HISS run on orthorhombic V3C2N (Immm, #71), under biaxial strain of +0.5% in the (001) plane finished: calculated band gap = 0.00 eV
v2-sregTM run on hexagonal VAs2 (vanadium diarsenide) (P6422, #181) finished: calculated band gap = 0.00 eV
HSE run on tetragonal CdPt5P (P4/mmm, #123) finished: calculated band gap = 0.00 eV
rev-vdW-DF2 run on rhombohedral Ti2Ge5C7 (R3m, #160), under biaxial strain of -2.4% in the (0001) plane finished: calculated band gap = 0.55 eV
DD-r2SCANH run on tetragonal ordered Mg0.25Hg0.25Zn0.5Te (P-4m2, #115), keeping the CdHgZn2Te4 lattice finished: calculated band gap = 1.81 eV
HSE run on tetragonal Cs2SeI4 (I4/mmm, #139), under biaxial strain of -1.5% in the (001) plane finished: calculated band gap = 2.30 eV
HISS run on orthorhombic YScB4 (Immm, #71) finished: calculated band gap = 0.00 eV
r²SCAN run on monoclinic KNO2 (potassium nitrite) (Cm, #8) finished: calculated band gap = 2.87 eV
GGA-PBEsol run on HgGaAsS (R3m) finished: calculated band gap = 0.00 eV
LDA+SOC run on trigonal AuPbAs (P3m1, #156), keeping the AuSnAs lattice finished: calculated band gap = 0.00 eV
TASK run on tetragonal KCaAs (P4/nmm, #129), keeping the KCaP lattice finished: calculated band gap = 3.36 eV
HSE run on orthorhombic Ca2Ag3Au3Ga4 (Imm2, #44) finished: calculated band gap = 0.00 eV